1. OH-terminated α-cristobalite SiO$_{2}$(101) with 4.9 single Si-OH groups per nm², band of the antisymmetric Si-O stretch of O bonded to Mg and two Si (one mode per cell) at the reacting site after the step Mg-O-H* + HfCl4 → Mg-O-HfCl3* + HCl (earlier: MgCp2 binds at O-H and loses Cp as CpH, then H2O replaces the grafted group's Cp with OH, releasing CpH), cell covering 1.6 square nanometres: DFT (PBEsol) (remark: such values missed their lab check in r2SCAN+rVV10; the product may have lower forms) harmonic frequency 988 1/cm